Computed values

a-InGaZnO₄ at a low density of 5.24 g/cm³, Zn atom (with a share of the trapped electrons; neighbours O at 1.93 and 1.96 Å; nearest metal In at 2.60 Å; 1.67 Å from the defect) at an O vacancy (charge 0; the missing O was bonded to 1 In, 1 Ga and 1 Zn; nearest metals Zn at 1.7 Å, In at 1.7 Å, Ga at 2.8 Å, In at 3.1 Å and Ga at 3.3 Å) | DFT (r2SCAN) (remark: such values missed their lab check; a learned potential made the glass) | nuclear quadrupole coupling constant C_Q of ⁶⁷Zn: 43.5 MHz | η (EFG): 0.25